Within optB88-vdW, Ca3AuIn3SiGe (P-6) (remark: doubtful: it includes the strain energy of another functional's geometry) is found to have an E_mix (ref. Ca3AuIn3Ge2 and Ca3AuIn3Si2, both P-62m) of 0.076 meV/atom.